## ZrSrSb$_{2}$ [R$\bar{3}$m]
r2SCAN+rVV10 results
unscreened Drude ħω_p: 2.40 eV
minimum principal-axis bare plasma energy ħω_p,min: 1.98 eV
lowest plasmon energy: 14.56 eV
percentage of solar radiation absorbed by an opaque slab: 58 %
daylight transmittance of a 10 nm film: 51 %
hyperbolic spectral bandwidth Δ(ħω): 0.00 eV

## TiScNa$_{2}$S$_{4}$ [P2/m]
HSE06 results
calculated smallest valence-to-conduction band separation at the same k-point: 1.97 eV

## Hf5NbRu6 [Immm]
r2SCAN results
Hf-5d N(E$_{F}$) per eV per Hf atom: 0.21
Nb-4d N(E$_{F}$) per eV per Nb atom: 0.61
Ru-4d N(E$_{F}$) per eV per Ru atom: 0.37

## SrNpP$_{2}$O$_{8}$ [Cmce]
r2SCAN+U results
principal component of the electric field gradient at the strontium site: -2.89 ×10²¹ V/m²
strontium electric field gradient (EFG) asymmetry parameter: 0.27
unsigned quadrupole coupling constant (QCC) of Sr: 21.3 MHz
highest pure quadrupole resonance frequency of strontium: 3.54 MHz